We ran r2SCAN on Ga2AlPAs2 in Imm2 and found that its hole effective mass m_h* harmonically averaged over directions is 0.206 m0.
We ran PBE on tetragonal Hf2SrCaO6 in P4/mmm, #123 (remark: doubtful) and found that its hole effective mass m_h* harmonically averaged over directions is 1.227 m0.
When a sheet of GaTe (-0.75% biaxial strain in its plane) is calculated with r2SCAN, the hole effective mass m_h* harmonically averaged over directions is 2.169 m0, the E(ε) − E(0) is 1.209 meV atom⁻¹ and the avg. in-plane σ_2D (tension > 0) is -0.630 N/m.
We ran PBE on InGaAl2S6 in R3 and found that its hole effective mass m_h* harmonically averaged over directions is 0.677 m0.
We ran RPBE on orthorhombic VGaPb2O6 in Pmm2, #25 and found that its hole effective mass m_h* harmonically averaged over directions is 0.578 m0.
When Ti4Pt3NiGe4 in R3m (-1.5% biaxial strain in the (0001) plane) is calculated with PBEsol, the hole effective mass m_h* harmonically averaged over directions is 0.795 m0, the E(ε) − E(0) is 7.412 meV atom⁻¹ and the mean in-plane stress (negative in compression) is -4.662 GPa.
We ran PBEsol on monoclinic GeSi2N4 in Pm, #6 (uniaxial strain ∥ [001]: -1.6%) and found that its hole effective mass m_h* harmonically averaged over directions is 1.099 m0, its E(ε) − E(0) is 2.355 meV atom⁻¹ and its longitudinal stress in uniaxial tension (+) or compression (−) is -4.083 GPa.
When tetragonal InScLa2O6 in P4/mmm, #123 is calculated with PBEsol (remark: doubtful), the hole effective mass m_h* harmonically averaged over directions is 0.922 m0.
We ran PBE on ScAlN2 in C2/m (+1.6% biaxial strain in the (010) plane) and found that its hole effective mass m_h* harmonically averaged over directions is 0.427 m0, its E(ε) − E(0) is 7.272 meV atom⁻¹ and its mean in-plane stress (negative in compression) is 7.287 GPa.
We ran r²SCAN+rVV10 on GeBi3SbTe7 in P3m1 (+1.2% biaxial strain in the (0001) plane) and found that its hole effective mass m_h* harmonically averaged over directions is 0.136 m0, its E(ε) − E(0) is 2.063 meV atom⁻¹ and its mean in-plane stress (negative in compression) is 0.848 GPa.
We ran PBEsol on rhombohedral Ga2InAlS6 in R3, #146 (sheared by +3.6% between the [0001] and [1-100] axes) (remark: doubtful) and found that its hole effective mass m_h* harmonically averaged over directions is 0.669 m0.
When cubic TlCsCl3 in Fm-3m, #225 (uniaxial strain ∥ [111]: -1.5%) is calculated with PBEsol+D3, the hole effective mass m_h* harmonically averaged over directions is 0.493 m0.
When rhombohedral SrCdNF in R3m, #160 is calculated with PBEsol (remark: doubtful), the hole effective mass m_h* harmonically averaged over directions is 0.685 m0.
We ran PBE on LiAuCl2 in R-3m and found that its hole effective mass m_h* harmonically averaged over directions is 1.029 m0.
We ran PBEsol+D3(BJ) on rhombohedral ordered AlSb0.2As0.8 in R3m, #160 and found that its hole effective mass m_h* harmonically averaged over directions is 0.275 m0.
When tetragonal AlInLi2Te4 in I-4, #82 is calculated with PBEsol, the hole effective mass m_h* harmonically averaged over directions is 0.401 m0.